First-principles data

[rVV10] orthorhombic CrAlO2Cl2 (Pmm2, #25): lattice parameter a = 3.191 Å, lattice parameter b = 3.792 Å, lattice parameter c = 7.734 Å, mass per unit volume = 3.227 g/cm^3, mean nearest-neighbour distance = 2.078 Å, mean Cr–neighbor distance (4 nearest neighbors) = 2.010 Å